DFT results

Crystal; System; Functional; Remark; Result
clean α-Al2O3(0001) with an adsorbed F atom; surface concentration 0.73E14 cm-2; rev-vdW-DF2//r²SCAN+rVV10; "not checked against measurements; the gap nearly closes, so it's sensitive to the cell and method"; "energy of adsorption, negative when adsorption is favorable -3.84 eV; E(adsorbate/surface) − E(surface) − ½E(F2) -2.66 eV"
atomic Cl on the hydroxylated (001) face of monoclinic ZrO2, 7.5 bridging OH per nm²; surface concentration 0.93E14 cm-2; ωB97M-V//r²SCAN+rVV10; not checked against measurements; "energy of adsorption, negative when adsorption is favorable -0.95 eV; E(adsorbate/surface) − E(surface) − ½E(Cl2) 0.30 eV"